First-principles data

rev-vdW-DF2 gives rucklidgeite (PbBi2Te4) a volume of 34.7 Å³/atom.
r²SCAN+SOC gives In substituting for Li (next to 4 Ag and 4 Li) in Li4Ag2PbBi (R3m) (1 in 16) a density of states within about 0.4 eV of the Fermi level of 0.174 states/eV per atom.
PBE gives a substitutional boron dopant in a sheet of C (carbon) (12.5% B substitution) a height between the outermost atoms of 0.000 Å, a mean distance from the doped site to its 3 nearest neighbours of 1.495 Å and a change in area per atom of 4.362 %.
PET-OMat-S (machine-learned potential) gives NiPdCo4S8 (F-43m, #216) a highest zone-centre vibration of the computed cell of 411.6 cm⁻¹ and an energy of mixing from NiCo2S4 and PdCo2S4 in the I41/amd structure of 6.089 meV/atom.
PET-OMat-S (machine-learned potential) gives In3W (Fm-3m) a volume of 21.8 Å³/atom.
PET-OMat-S (machine-learned potential) predicts that a neutral Si vacancy in β-tin Si (I41/amd) (32-atom cell, from the pure elements) has a defect formation energy of 0.89 eV. Experiment gives Si (Fd-3m) a vacancy formation energy of 3.6 eV (error 0.5 eV).
WC predicts that a (10-10)-oriented surface of TaMo3N4 (P-3m1, #164) (7.4 Å thick) has a work function of 4.42 eV.
PBE+D3 predicts that Mg2Ga3AlO8 (Cm, #8) has a computed widest gap near the Fermi level of 2.546 eV and a computed gap between filled and empty levels of 2.546 eV.